Simulation summary

Q: What does r2SCAN+rVV10 give for a free-standing (011) film of 8 cation layers cut from polar orthorhombic (Pca21) HfO2 (polar axis c, with 2 H2O taken up on each face and 1 × (H⁺ taken off on the positive face and H⁺ added on the negative face) per 37 Å² cell) (remark: not checked against measurements)?
A: The mean cation Bader charge in cation layer 7 (counted from the polarization's positive face) is 2.66 e and the mean cation Bader charge in cation layer 8 (counted from the polarization's positive face) is 2.64 e.

Q: What does r2SCAN+rVV10 give for an isolated slab with 8 metal-atom layers built from bulk ferroelectric Pca21 Hf0.5Zr0.5O2 in the (011) orientation (polar axis along c, alternating Hf and Zr planes, 3 NH3 adsorbed per 37 Å² surface cell on each side) (remark: not checked against measurements)?
A: The mean cation Bader charge in cation layer 7 (counted from the polarization's positive face) is 2.66 e and the mean cation Bader charge in cation layer 8 (counted from the polarization's positive face) is 2.64 e.